With HSE06, we obtain for tetragonal Ni3P [No. 82] (relaxed using the r2SCAN functional) an areal ballistic conductance for transport normal to the (001) plane of 0.585 ×10¹⁵ S/m², an areal ballistic conductance for transport normal to the (100) plane of 0.361 ×10¹⁵ S/m², an areal ballistic conductance for transport normal to the (110) plane of 0.370 ×10¹⁵ S/m², an areal ballistic conductance for transport normal to the (101) plane of 0.558 ×10¹⁵ S/m² and an areal ballistic conductance for transport normal to the (111) plane of 0.538 ×10¹⁵ S/m².

Calculations on ZrRhGe [Pnma] (r2SCAN structure, axes b < a < c) with PBEsol yield an areal ballistic conductance for transport normal to the (001) plane of 0.477 ×10¹⁵ S/m², an areal ballistic conductance for transport normal to the (100) plane of 0.366 ×10¹⁵ S/m², an areal ballistic conductance for transport normal to the (010) plane of 0.464 ×10¹⁵ S/m², an areal ballistic conductance for transport normal to the (110) plane of 0.443 ×10¹⁵ S/m², an areal ballistic conductance for transport normal to the (101) plane of 0.424 ×10¹⁵ S/m² and an areal ballistic conductance for transport normal to the (011) plane of 0.487 ×10¹⁵ S/m².

With r²SCAN, we obtain for orthorhombic V3GeC [No. 63] (after r2SCAN structural relaxation, unit cell with a < c < b) an areal ballistic conductance for transport normal to the (111) plane of 0.439 ×10¹⁵ S/m².

Calculations on hexagonal Y5Ge3 [No. 193] (relaxed using the r2SCAN functional) with r²SCAN+SOC yield an areal ballistic conductance for transport normal to the (0001) plane of 0.199 ×10¹⁵ S/m², an areal ballistic conductance for transport normal to the (10-10) plane of 0.150 ×10¹⁵ S/m², an areal ballistic conductance for transport normal to the (11-20) plane of 0.150 ×10¹⁵ S/m² and an areal ballistic conductance for transport normal to the (10-11) plane of 0.188 ×10¹⁵ S/m².

Calculations on tetragonal PdO [No. 131] (relaxed using the r2SCAN functional) with r²SCAN+SOC (remark: it has a gap, or nearly one, in some functional, so may be no metal) yield an areal ballistic conductance for transport normal to the (001) plane of 0.0860 ×10¹⁵ S/m², an areal ballistic conductance for transport normal to the (100) plane of 0.109 ×10¹⁵ S/m², an areal ballistic conductance for transport normal to the (110) plane of 0.109 ×10¹⁵ S/m², an areal ballistic conductance for transport normal to the (101) plane of 0.106 ×10¹⁵ S/m² and an areal ballistic conductance for transport normal to the (111) plane of 0.108 ×10¹⁵ S/m².

With LAK, we obtain for LiPd [P-6m2] (remark: not checked against measurements) an areal ballistic conductance for transport normal to the (0001) plane of 0.284 ×10¹⁵ S/m², an areal ballistic conductance for transport normal to the (10-10) plane of 0.692 ×10¹⁵ S/m², an areal ballistic conductance for transport normal to the (11-20) plane of 0.741 ×10¹⁵ S/m², an areal ballistic conductance for transport normal to the (10-11) plane of 0.627 ×10¹⁵ S/m² and a ballistic conductance per area, mean over all planes of 0.614 ×10¹⁵ S/m².

Calculations on MgNi2P [Pnma] (r2SCAN structure, axes c < b < a) with LAK yield an areal ballistic conductance for transport normal to the (111) plane of 0.318 ×10¹⁵ S/m².

With HSE06, we obtain for breithauptite (NiSb) [No. 194] (relaxed using the r2SCAN functional) an areal ballistic conductance for transport normal to the (0001) plane of 0.753 ×10¹⁵ S/m², an areal ballistic conductance for transport normal to the (10-10) plane of 0.723 ×10¹⁵ S/m², an areal ballistic conductance for transport normal to the (11-20) plane of 0.735 ×10¹⁵ S/m² and an areal ballistic conductance for transport normal to the (10-11) plane of 0.706 ×10¹⁵ S/m².

With LAK, we obtain for orthorhombic LiCa2Ge3 [No. 58] (r2SCAN-optimized geometry with lattice parameters c < a < b) an areal ballistic conductance for transport normal to the (001) plane of 0.304 ×10¹⁵ S/m², an areal ballistic conductance for transport normal to the (100) plane of 0.120 ×10¹⁵ S/m², an areal ballistic conductance for transport normal to the (010) plane of 0.0392 ×10¹⁵ S/m², an areal ballistic conductance for transport normal to the (110) plane of 0.0914 ×10¹⁵ S/m², an areal ballistic conductance for transport normal to the (101) plane of 0.285 ×10¹⁵ S/m² and an areal ballistic conductance for transport normal to the (011) plane of 0.283 ×10¹⁵ S/m².

With HSE06, we obtain for orthorhombic Y2CuGe6 [No. 38] (r²SCAN geometry, b < a < c setting) an areal ballistic conductance for transport normal to the (111) plane of 0.311 ×10¹⁵ S/m².

With PBEsol, we obtain for orthorhombic NbNiTe5 [No. 63] (r2SCAN-optimized geometry with lattice parameters a < b < c) (remark: without dispersion, so weakly bound layers or chains may lie too far apart) an areal ballistic conductance for transport normal to the (111) plane of 0.275 ×10¹⁵ S/m².

Calculations on CaMgPb [Pnma] (r2SCAN structure, axes b < a < c) with r²SCAN (remark: its Fermi surface is small, so slight doping could change this greatly) yield an areal ballistic conductance for transport normal to the (111) plane of 0.0103 ×10¹⁵ S/m².

With r²SCAN, we obtain for tetragonal Cu2As [No. 129] (remark: not checked against measurements) an areal ballistic conductance for transport normal to the (001) plane of 0.611 ×10¹⁵ S/m², an areal ballistic conductance for transport normal to the (100) plane of 0.776 ×10¹⁵ S/m², an areal ballistic conductance for transport normal to the (110) plane of 0.772 ×10¹⁵ S/m², an areal ballistic conductance for transport normal to the (101) plane of 0.723 ×10¹⁵ S/m², an areal ballistic conductance for transport normal to the (111) plane of 0.746 ×10¹⁵ S/m² and a ballistic conductance per area, mean over all planes of 0.724 ×10¹⁵ S/m².

With HSE06, we obtain for 9R Li [No. 166] (relaxed using the r2SCAN functional) an areal ballistic conductance for transport normal to the (0001) plane of 0.786 ×10¹⁵ S/m², an areal ballistic conductance for transport normal to the (10-10) plane of 0.755 ×10¹⁵ S/m², an areal ballistic conductance for transport normal to the (11-20) plane of 0.778 ×10¹⁵ S/m² and an areal ballistic conductance for transport normal to the (10-11) plane of 0.755 ×10¹⁵ S/m².

Calculations on tetragonal La2MgCu2 [No. 127] (relaxed using the r2SCAN functional) with r²SCAN yield an areal ballistic conductance for transport normal to the (001) plane of 0.468 ×10¹⁵ S/m², an areal ballistic conductance for transport normal to the (100) plane of 0.460 ×10¹⁵ S/m², an areal ballistic conductance for transport normal to the (110) plane of 0.446 ×10¹⁵ S/m², an areal ballistic conductance for transport normal to the (101) plane of 0.476 ×10¹⁵ S/m² and an areal ballistic conductance for transport normal to the (111) plane of 0.475 ×10¹⁵ S/m².

Calculations on Al2CuMg [Cmcm] with RPBE (remark: not checked against measurements) yield an areal ballistic conductance for transport normal to the (001) plane of 0.657 ×10¹⁵ S/m², an areal ballistic conductance for transport normal to the (100) plane of 0.615 ×10¹⁵ S/m², an areal ballistic conductance for transport normal to the (010) plane of 0.484 ×10¹⁵ S/m², an areal ballistic conductance for transport normal to the (110) plane of 0.610 ×10¹⁵ S/m², an areal ballistic conductance for transport normal to the (101) plane of 0.661 ×10¹⁵ S/m² and an areal ballistic conductance for transport normal to the (011) plane of 0.628 ×10¹⁵ S/m².